tetragonal ordered HgS₀.₆Te₀.₄ (I-4m2) was studied in Stillinger-Weber (force field), where its frequency of the lowest Γ-point optical mode (negative values denote imaginary frequencies) equals 34.64 cm⁻¹.